Q: What does PET-OMat-S (machine-learned potential) give for Cd6Se2STe3 (P31m, trigonal)?
A: The polycrystalline transverse sound velocity is 1.598 km s⁻¹ and the Debye temperature from elastic constants is 167.8 K.